PET-OMat-S (machine-learned potential) gives Ti3S5Se (P3m1, No. 156) (remark: doubtful: it includes the strain energy of another functional's geometry) a heat of formation of -1.11 eV per atom.
B3PW91 predicts that Li2AgAsI6 (R-3) (at 4 GPa) has a computed E_gap of 2.86 eV.
TM gives KTiCl3 (P63/mmc, No. 194) a V/N of 23.5 Å³ per atom.
evGW@r2SCAN predicts that Cd3ZnSe4 (P-43m, No. 215) has a computed minimum vertical band gap of 1.834 eV.
HSE06 gives SnCd6Se5Te2 (R3m, No. 160) a computed minimum vertical band gap of 1.229 eV.
PET-OMat-S (machine-learned potential) predicts that ZrTi6C2N5 (Cm, No. 8) (-3% [010] uniaxial strain) has a strain-induced change in total energy of 15.08 meV/atom and a uniaxial stress σ (positive in tension) of -16.63 GPa.
r2SCAN gives AlGeTaO6 (P42nm, No. 102) a harmonic mean of the directional hole effective masses of 1.623 m₀.
r2SCAN predicts that Ba2In5Al3 (P-4m2, No. 115) ((001)-plane biaxial strain: +0.75%) has a strain-induced change in total energy of 0.655 meV/atom and an average of the two in-plane principal stresses (tension taken as positive) of 0.595 GPa.
HSE12 gives La4HF3Cl8 (Imm2, No. 44) a computed minimum vertical band gap of 5.949 eV.
r2SCAN gives ScC2 (C2/m) an average DOS within approximately ±0.2 eV of the Fermi level of 0.090 states/eV per atom, a G_Hill of 67.93 GPa, an aggregate Young's modulus Y (VRH) of 173.1 GPa, a ν (Hill average) of 0.274, a polycrystalline longitudinal sound velocity of 7.978 km/s and a S-wave velocity of the polycrystalline material of 4.451 km/s.
MS2 gives Ba3CaGe2O8 (P-3m1) (remark: doubtful: it includes the strain energy of another functional's geometry) a heat of formation of -2.55 eV per atom.
rev-vdW-DF2 gives SnPb7Se4Te4 (Pm, No. 6) (remark: doubtful) an electron effective mass of 0.12 m₀.
PBEsol gives Ga3Al2PSb4 (R3m, No. 160) an average DOS within approximately ±0.2 eV of the Fermi level of 0.040 states/eV per atom.
SevenNet-l3i5 (machine-learned potential) gives Li2PbCrO4 (I-42m, No. 121) a frequency of the lowest Γ-point optical mode (negative values denote imaginary frequencies) of 72.62 cm^-1.
r2SCAN gives Pb2Sn2MgCdSe6 (C2, No. 5) a length of lattice vector a of 7.322 Å, a b-axis length of 12.64 Å, a lattice parameter c of 7.320 Å, a theoretical density of 6.619 g/cc, an average distance from each atom to its closest neighbor of 2.851 Å and a lattice parameter β (conventional cell) of 110.8 deg.
HSE06 gives Nb3Cr3C2N4 (P3m1) an average DOS within approximately ±0.4 eV of the Fermi level of 0.296 states/eV per atom, a spin polarization P close to the Fermi level of 18.02 % and a maximum local spin moment of 2.679 μ_B.
HSE06 gives Ca6In2O (Fm-3m) (remark: without LO-TO splitting) a highest Γ-point phonon frequency of 285 cm^-1.
PBEsol gives MnFe6Al5 (Cmmm, No. 65) ((001)-plane biaxial strain: -2%) a V/N of 11.1 Å³ per atom.
mTASK gives Na2TlNbO4 (I-42m, No. 121) ((110)-plane biaxial strain: +1%) a computed minimum vertical band gap of 5.681 eV.
MACE-MPA-0 (machine-learned potential) predicts that LaF3 (P63/mmc, No. 194) (-2% [0001] uniaxial strain) has a strain-induced change in total energy of 4.005 meV/atom and a uniaxial stress σ (positive in tension) of -4.678 GPa.
rVV10 predicts that C5H5ClIAs (P21/m, No. 11) (at a pressure of 2 GPa) has a V/N of 14.0 Å³ per atom.
HSE06 predicts that Cu2SnTe3 (Imm2, No. 44) (at a pressure of 2 GPa) has a V/N of 27.9 Å³ per atom.
PBEsol predicts that UCuC2 (P4/nmm, No. 129) has a magnetization M of 0.18 μ_B/atom.
GAM gives MnAlSn (P4/nmm) (spins up-up-down-down) a maximum local spin moment of 3.247 μ_B.